Simulation summary

SCAN gives ordered Ga₀.₅Al₀.₅As [P3m1] a volume per atom of 22.8 Å³/atom.